Calculated properties

With r2SCAN+rVV10, we obtain for PdCoO2(01-12)/ErNiSb(110) a shortest distance across of 2.13 Å and an interface dipole of 1.12 eV. Calculations on 1L-WSSe/1L-SnS2 with r2SCAN+rVV10 yield a binding energy of 15.0 meV/Å², a spacing of 3.50 Å and an interface dipole of -0.0557 eV. With r2SCAN+rVV10, we obtain for PtSe2(0001)/zinc-blende BN(110) (remark: this method failed a lab check: work of separation) a work of separation of 0.320 J/m². Calculations on the Ag(100)/Nb2Se9(001) interface with r2SCAN+rVV10 with HSE06 band edges (remark: this method failed a lab check: a barrier's change between two metals on one substrate) yield an electron barrier of 0.944 eV and a hole barrier of 0.544 eV.